We ran DFT (PBEsol) on a neutral Te interstitial in Cd4ZnSe4Te (space group Cm) (30-atom cell, from the pure elements) and found that its defect formation energy is 1.8 eV.
When a neutral nitrogen interstitial in gold copper germanide Au8CuGe2 (space group C2/m, no. 12) (vs. pure elements, 33 atoms/cell) is calculated with hybrid DFT (HSE06) (remark: doubtful: it includes the strain energy of another functional's geometry), the defect formation energy is 2.8 eV.
We ran r2SCAN+SOC on a neutral rhodium-site vacancy (site 1 of 2) in intermetallic MgWRh6 (space group P4/mmm, no. 123) (vs. pure elements, 32 atoms/cell) (remark: doubtful: it includes the strain energy of another functional's geometry) and found that its defect formation energy is 2.4 eV.
We ran hybrid DFT (HSE06) on neutral phosphorus on the gallium site (site 2 of 3) in AsGa3InP3 (space group R3m, no. 160) (vs. pure elements, 32 atoms/cell) (remark: doubtful: it includes the strain energy of another functional's geometry) and found that its defect formation energy is 3.1 eV.
We ran optB88-vdW on neutral rhodium on the nickel site in intermetallic Rh2NiGa3 (space group P4/mmm, no. 123) (vs. pure elements, 24 atoms/cell) (remark: doubtful: it includes the strain energy of another functional's geometry) and found that its defect formation energy is -0.3 eV.
When a neutral In vacancy (site 1 of 2) in In3GaTe4 (space group Cmmm) (32-atom cell, from the pure elements) is calculated with DFT (PBEsol), the defect formation energy is 0.4 eV.
We ran PET-OMAD-S (machine-learned potential) on neutral titanium on the tungsten site in hafnium tungsten titanium carbide HfWTi3C5 (space group R3m, no. 160) (vs. pure elements, 40 atoms/cell) and found that its defect formation energy is -2.1 eV.
We ran hybrid DFT (HSE06) on neutral antimony on the indium site in Al3As2InSb2 (space group R3m, no. 160) (vs. pure elements, 32 atoms/cell) (remark: doubtful: it includes the strain energy of another functional's geometry) and found that its defect formation energy is 2.3 eV.
We ran rev-vdW-DF2 on a neutral iridium-site vacancy in intermetallic Mg2IrAl3 (space group R-3m, no. 166) (vs. pure elements, 24 atoms/cell) (remark: doubtful: it includes the strain energy of another functional's geometry) and found that its defect formation energy is 2.0 eV.
We ran DFT (PBEsol) on a neutral selenium-site vacancy (site 2 of 4) in magnesium lead tin selenide MgPbSn4Se6 (space group P2/m, no. 10) (vs. pure elements, 24 atoms/cell) and found that its defect formation energy is 2.2 eV.
We ran PET-OMat-S (machine-learned potential) on a neutral nitrogen-site vacancy (site 2 of 3) in hafnium molybdenum nitride Hf2MoN3 (space group P-6m2, no. 187) (vs. pure elements, 48 atoms/cell) and found that its defect formation energy is 0.9 eV.
We ran DFT (r2SCAN) on a neutral Sr interstitial in Ba2SrPd9 (space group C2/m) (36-atom cell, from the pure elements) and found that its defect formation energy is 1.2 eV.
When a neutral Ni vacancy (site 1 of 4) in FeNi9Zn2 (space group P4/mmm) (48-atom cell, from the pure elements) is calculated with BEEF-vdW (remark: doubtful: it includes the strain energy of another functional's geometry), the defect formation energy is 1.5 eV.
We ran BEEF-vdW on a neutral nickel-site vacancy (site 1 of 2) in intermetallic WNi3 (space group I4/mmm, no. 139) (in the tungsten-rich limit, using a cell of 36 atoms) (remark: doubtful: it includes the strain energy of another functional's geometry) and found that its defect formation energy is 1.5 eV.
We ran DFT (r2SCAN) on neutral gold on the copper site in intermetallic Au4Cu (space group C2/m, no. 12) (in the gold-rich limit, using a cell of 30 atoms) and found that its defect formation energy is 0.1 eV.
We ran r2SCAN+D4 on a neutral Cd vacancy (site 3 of 4) in Mg2Cd4ZnSe7 (space group R3m) (42-atom cell, from the pure elements) (remark: doubtful: it includes the strain energy of another functional's geometry) and found that its defect formation energy is 3.9 eV.